Calculated properties

## O3-type NaCrS2 [R-3m], (11-20) surface, 3.5 Å film
r²SCAN results
remark: doubtful
vacuum work function: 4.06 eV

## hafnium tantalum niobium carbide HfTa$_2$Nb$_2$C$_5$ [Cm, no. 8], (010) face, thickness t = 8.9 Å
GGA-PBEsol results
vacuum work function: 3.60 eV

## PtAl intermetallic [P4/mmm, no. 123], (110) face, thickness t = 9.0 Å
LDA results
vacuum work function: 4.95 eV

## indium gallium sulfide In$_2$GaS$_4$ [P3m1, no. 156], isolated sheet, 2-layer
LDA results
remark: doubtful
vacuum work function: 4.13 eV